Computed values

crystal	space group	case	theory	remark	isotropic ⁸⁹Y hyperfine coupling a [MHz]	axial ⁸⁹Y hyperfine coupling b (A∥ = a + 2b) [MHz]
cubic yttrium sesquioxide	Ia-3	copper atom occupying an yttrium lattice site, charge +1, spin 1/2, on the Y site with 6 O at a mean 2.28 Å, about C1 symmetry, nucleus: Y with 6 O at 2.21 to 2.44 Å, 2.33 Å from the atom with the most spin	PBEsol on HSE06 geometries	hardly checked against measurements for such a metal; the isotropic part lacks core polarization	5.38	0.10